{"formula": "zirconium(III) nitride", "sg": "P-62m, no. 189", "xc": "DFT-LDA", "lowest zone-center optical phonon frequency (negative if imaginary) [1/cm]": 151.6}
{"formula": "TiVInC", "sg": "P-3m1, no. 164", "xc": "PET-OMAD-S (machine-learned potential)", "cell volume per atom [Å³/atom]": 14}